First-principles data

AgAuS (P21/m)
functional: DFT-r2SCAN
E_form: -0.10 eV atom⁻¹

Rb2MgV2O7 (P-421m), (001) surface
functional: r²SCAN+U
surface energy: 0.38 J/m^2

Al3Pt12Ta (P4/mmm, #123)
functional: DFT-r2SCAN
atomic volume: 14.9 A^3/atom

SnCoAs (Pmn21, #31)
functional: r²SCAN+rVV10
E_form: -0.09 eV atom⁻¹

rock salt CaTe (Fm-3m, #225), (100) surface plane
functional: r²SCAN+rVV10
ionization potential: 4.87 eV

CdSiN2 (Pna21, #33), (010) surface plane
functional: r²SCAN+rVV10
surface energy: 2.16 J/m^2

Zn3CdSe4 (P-43m, #215), Ne_i
functional: the study of a defect (r²SCAN, against HSE06's band edges)
formation energy of the defect with the Fermi level at mid-gap, under growth conditions that favour it: 1.15 eV
interstitial E_f at EF = Eg/2 (elemental chemical potential): 1.15 eV

Ge2OsSi21O48 (C2)
functional: DFT-r2SCAN
maximum on-site magnetic moment: 0.84 μ_B
μ0M: 0.03 T

LaYO4 (Cm, #8)
functional: DFT-HSE06
theoretical band gap: 5.54 eV

InSeO4H (P-1, #2)
functional: DFT-HSE06
atomic volume: 13.3 A^3/atom

AlZn (R-3m, #166), (0001) surface plane
functional: RPBE
remark: relaxed again to a volume 9% larger than its try's
RPBE adsorption energy of OH: 0.05 eV
RPBE adsorption energy of OOH: 3.44 eV
E_ads(OH) − E_ads(OOH) (RPBE): -3.388 eV

Nb5S8 (P312, #149)
functional: DFT-r2SCAN
crystal density: 4.88 g/cm³
decomposition energy (negative if stable): 9 meV atom⁻¹
crystal binding energy relative to isolated atoms: 5.61 eV atom⁻¹
DOS at the Fermi level: 0.28 per eV per atom